Simulation summary

compound & symmetry & system & theory & remark & result \\
\hline
the reaction CH3OH* → CH2OH* + H* on Al-terminated D023-ZrAl3(110) & - & - & RPBE//rev-vdW-DF2 & - & reaction barrier measured from the adsorbed reactant 1.71 eV; transition-state energy relative to the gas-phase reactant 1.37 eV \\
β-Ga2O3 & C2/m & Al on Ga's site next to Ca on Ga's site, charge +1, spin 1, on the Ga site with 6 O at a mean 2.00 Å and the Ga site with 6 O at a mean 2.00 Å, about C1 symmetry, nucleus: Al with 6 O at 1.88 to 1.96 Å, part of the defect, 5.24 Å from the atom with the most spin & HSE06 & the isotropic part lacks core polarization & a$_{iso}$(²⁷Al) -8.35 MHz; ²⁷Al dipolar hyperfine coupling b (A$_{∥}$ = a$_{iso}$ + 2b) 0.62 MHz \\
single Pt atom adsorbed on the Ti(0001) surface at a biaxial tensile strain of 3% & - & - & transition-state theory on RPBE & not checked against measurements; the prefactor is assumed, and may be tenfold off & hopping rate per path in the easiest direction at 25 °C 7.2e+08 s⁻¹; hopping rate per path in the easiest direction at 100 °C 5.5e+09 s⁻¹; hopping rate per path in the easiest direction at 250 °C 6.2e+10 s⁻¹; hopping rate per path in the easiest direction at 400 °C 2.5e+11 s⁻¹ \\
monoclinic HfO$_{2}$ & - & C-for-O substitution paired with a Ta-for-Hf substitution, in its lowest form at each charge & DD-r2SCAN & the supercell may bias an open shell's anisotropy; not checked against measurements & strain derivative of the defect formation energy, dE_f/dε, for biaxial tension in the (001) plane, q = +2, E$_{F}$ at the VBM 9 meV/%; dE^f/dε under [100] uniaxial tension, charge state +2, E$_{F}$ = E$_{V}$ 50 meV/% \\